Computed values

FeIr2 [No. 12], (100) surface, 14.0 Å film by r2SCAN meta-GGA (remark: not the ground state; doubtful) -> E_surf 2.80 J/m2
CrNi4 [No. 87], (101) surface, 8.7 Å film by MEAM (force field) -> E_surf 2.12 J/m2
Ti3MoC3N [No. 160], (11-20) surface, 7.6 Å film by r2SCAN meta-GGA -> E_surf 3.25 J/m2
V2In [No. 139], (110) surface, 8.9 Å film by DFT-LDA (remark: doubtful: it includes the strain energy of another functional's geometry) -> E_surf 2.09 J/m2
SrLa2Cu6 [No. 191], (10-10) surface, 12.8 Å film by r2SCAN meta-GGA -> E_surf 1.21 J/m2
LaIrRhSb2 [P4/nmm], (100) surface, 6.8 Å film by HSE06 hybrid DFT (remark: doubtful: it includes the strain energy of another functional's geometry) -> E_surf 1.07 J/m2
Ru4NiSi5 [C2/m], (100) surface, 11.7 Å film by DFT (PBEsol) -> E_surf 1.81 J/m2
V4CrMn [No. 123], (110) surface, 8.1 Å film by DFT (PBEsol) -> E_surf 3.11 J/m2